Computed values

Calculations on matlockite-type BaFCl with DFT (PBE) yield a reciprocal of the direction-averaged inverse hole effective mass of 1.552 m_e.